Simulation summary

PET-MAD-S 1.6 (machine-learned potential) gives a neutral Ti vacancy (site 2 of 3) in a sheet of ZrTi3Te4P2 (20-atom cell, from the pure elements) a formation energy E$_f$ of 3.53 eV. PET-OMat-S (machine-learned potential) predicts that the point defect V$_\text{Si}^{0}$ (site 3 of 5) in ordered Si$_{2.5}$Ge$_{0.5}$C$_2$ [Cm] (vs. pure elements, 30 atoms/cell) has a formation energy E$_f$ of 4.55 eV. LDA gives the point defect Cu$_\text{Sn}^{0}$ in Cu$_2$AlSn [P$\bar{6}$m2] (vs. pure elements, 32 atoms/cell) (remark: doubtful: it includes the strain energy of another functional's geometry) a formation energy E$_f$ of 1.65 eV. SevenNet-l3i5 (machine-learned potential) predicts that the point defect V$_\text{O}^{0}$ (site 2 of 2) in Li$_4$GeO$_4$ (lithium orthogermanate) [Cmcm] (vs. pure elements, 36 atoms/cell) has a formation energy E$_f$ of 4.45 eV. PW91 predicts that a neutral C vacancy (site 1 of 2) in TaC [P63mc] (32-atom cell, Ta-rich) (remark: doubtful: it includes the strain energy of another functional's geometry) has a formation energy E$_f$ of 1.17 eV. LDA gives the point defect Vac$_\text{V}^{0}$ in vanadium(IV) oxide(R) (24-atom cell, O-rich growth conditions) a formation energy E$_f$ of -2.93 eV. r2SCAN+D4 gives the point defect V$_\text{N}^{0}$ in Al$_3$NO$_3$ [R$\bar{3}$m] (vs. pure elements, 56 atoms/cell) (remark: doubtful: it includes the strain energy of another functional's geometry) a formation energy E$_f$ of 6.85 eV. optB88-vdW gives a neutral Pt-on-Ti antisite in TiPt2Se6 [P-3m1] (36-atom cell, from the pure elements) (remark: doubtful: it includes the strain energy of another functional's geometry) a formation energy E$_f$ of 2.81 eV. MACE-MPA-0 (machine-learned potential) predicts that a neutral Sn vacancy (site 2 of 2) in SnSi2 [P3m1] (24-atom cell, Si-rich) has a formation energy E$_f$ of 2.66 eV. GGA-PBEsol gives a neutral Y-on-In antisite in YSc2InN4 [I-4m2] (32-atom cell, from the pure elements) a formation energy E$_f$ of -4.11 eV. PBE+D3(BJ) gives the point defect Cu$_\text{i}^{0}$ in ordered W$_{0.5}$Mo$_{0.5}$Se$_2$ [P$\bar{6}$m2] (vs. pure elements, 24 atoms/cell) a formation energy E$_f$ of 1.94 eV. SevenNet-l3i5 (machine-learned potential) predicts that the point defect O$_\text{i}^{0}$ in ordered Al$_{0.75}$Ga$_{0.25}$N [Pm$\bar{3}$m] (vs. pure elements, 32 atoms/cell) has a formation energy E$_f$ of 1.19 eV. GGA-PBEsol predicts that the point defect V$_\text{Ni}^{0}$ in CoNiSi$_4$ [P4/mmm] (vs. pure elements, 24 atoms/cell) has a formation energy E$_f$ of 2.73 eV. PET-OMAD-S (machine-learned potential) gives a neutral Se vacancy (next to 3 Ta) in TaSnSe4 [P-3m1] (24-atom cell, from the pure elements) (remark: doubtful: it includes the strain energy of another functional's geometry) a formation energy E$_f$ of 2.46 eV. GGA-PBEsol predicts that the point defect V$_\text{Al}^{0}$ in Ru$_3$RhAl$_4$ [Im$\bar{3}$m] (vs. pure elements, 32 atoms/cell) (remark: doubtful) has a formation energy E$_f$ of 4.51 eV. GGA-PBEsol predicts that the point defect V$_\text{Cd}^{0}$ in CdHgZnSe$_3$ [Imm2] (vs. pure elements, 30 atoms/cell) has a formation energy E$_f$ of 2.86 eV.